First-principles data

Formula & Space group & System & Functional & Result \\
\hline
NaTl2MnCl6 (sodium thallium manganese chloride) & I4/m & - & r2SCAN & lattice parameter a 6.923 Å; lattice constant c 10.76 Å \\
Pd3Ni & C2/m & - & PBEsol & lattice parameter a 5.357 Å; b 5.356 Å; lattice constant c 8.071 Å \\
rock-salt InN & Fm-3m & In-site Pd, 6.25% Pd doping & r2SCAN & lattice parameter a 4.643 Å; average nearest-neighbor distance at the 6-coordinate dopant site 2.302 Å; change in average atomic volume -0.780 % \\
HfNbMo2N4 (hafnium niobium molybdenum nitride) & P3m1 & Nb-site Ta, substitution level 1/4 & r2SCAN & lattice parameter a 2.968 Å; lattice constant c 11.07 Å; average nearest-neighbor distance at the 6-coordinate dopant site 2.190 Å; change in average atomic volume -0.055 % \\